Simulation summary

MoSeTe (space group P6̄m2, hexagonal) by PBE (remark: doubtful) => hole mass (harmonic mean over directions) 0.839 m_e